{"formula": "dissociation of Ru(acac)(CO)2* into Ru(CO)2* and acac* on the Ru(10-11) surface", "case": "acac: acetylacetonate", "xc": "r2SCAN+rVV10//rev-vdW-DF2", "remark": "the same calculation in rev-vdW-DF2 missed its lab check", "barrier height from the adsorbed reactant to the transition state [eV]": 1.29}
{"formula": "loss of one H atom from adsorbed CH3C to the Mo(110) surface, leaving CH2C* and H*", "xc": "rev-vdW-DF2", "remark": "this method missed its lab check", "barrier height from the adsorbed reactant to the transition state [eV]": 0.54}